First-principles data

## monoclinic Tl₂Si₂O₇ in C2/m
DFT-r2SCAN results
mass density: 6.80 g/cm³
decomposition energy (negative if stable): 17 meV per atom
atomization energy per atom: 5.02 eV atom⁻¹

## orthorhombic SrNi₂P₄ in Fddd
DFT-r2SCAN results
mass density: 4.68 g/cm³
decomposition energy (negative if stable): -27 meV per atom
atomization energy per atom: 4.25 eV atom⁻¹
total density of states (TDOS) at EF: 0.34 per eV per atom

## tetragonal Ba₂Nb₃O₇ in P4/mmm
DFT-r2SCAN results
mass density: 6.76 g/cm³
decomposition energy (negative if stable): 4 meV per atom
atomization energy per atom: 6.58 eV atom⁻¹
total density of states (TDOS) at EF: 0.22 per eV per atom

## cubic Li₂AuIn in F4̄3m
DFT-r2SCAN results
mass density: 7.96 g/cm³
decomposition energy (negative if stable): -33 meV per atom
atomization energy per atom: 2.76 eV atom⁻¹
total density of states (TDOS) at EF: 0.30 per eV per atom

## orthorhombic ZrGeTe₃Se in Pnma
r2SCAN+rVV10 results
mass density: 5.99 g/cm³
decomposition energy (negative if stable): 3 meV per atom
atomization energy per atom: 4.08 eV atom⁻¹

## monoclinic Cu₂CoRhO₄ in P2/m
DFT-r2SCAN results
mass density: 6.83 g/cm³
decomposition energy (negative if stable): 15 meV per atom
atomization energy per atom: 4.61 eV atom⁻¹

## LiTi2Al5 in I4/mmm
DFT-r2SCAN results
mass density: 3.20 g/cm³
atomization energy per atom: 3.99 eV atom⁻¹
total density of states (TDOS) at EF: 0.329 per eV per atom

## monoclinic molybdenum dibromide dioxide (MoO₂Br₂) in Cc
r2SCAN+rVV10 results
mass density: 4.27 g/cm³
decomposition energy (negative if stable): -33 meV per atom
atomization energy per atom: 4.35 eV atom⁻¹

## orthorhombic Ra₂AuTl in Pmma
DFT-PBEsol results
mass density: 9.41 g/cm³
total density of states (TDOS) at EF: 0.62 per eV per atom

## rhombohedral Li₂Mg₂PN in R3̄m
r2SCAN+rVV10 results
mass density: 2.09 g/cm³
atomization energy per atom: 3.29 eV atom⁻¹

## monoclinic KTaSeF₄ in Cc
r2SCAN+rVV10 results
mass density: 4.43 g/cm³
atomization energy per atom: 5.09 eV atom⁻¹

## tetragonal La₂Rh₂Cd in P4/mbm
r2SCAN+rVV10 results
mass density: 8.65 g/cm³
atomization energy per atom: 4.94 eV atom⁻¹
total density of states (TDOS) at EF: 0.684 per eV per atom

## monoclinic Tl₂HfS₃ in P2₁/m
r2SCAN+rVV10 results
mass density: 7.54 g/cm³
decomposition energy (negative if stable): -13 meV per atom
atomization energy per atom: 4.61 eV atom⁻¹

## ScZrTe4Br in Pmm2
r2SCAN+rVV10 results
mass density: 5.36 g/cm³
atomization energy per atom: 4.22 eV atom⁻¹
total density of states (TDOS) at EF: 0.129 per eV per atom

## orthorhombic NdReOsB₂ in Fdd2
DFT-r2SCAN results
mass density: 11.80 g/cm³
total density of states (TDOS) at EF: 0.483 per eV per atom

## tetragonal BaAgPb₃ in I4mm
DFT (LDA) results
mass density: 9.68 g/cm³
total density of states (TDOS) at EF: 0.33 per eV per atom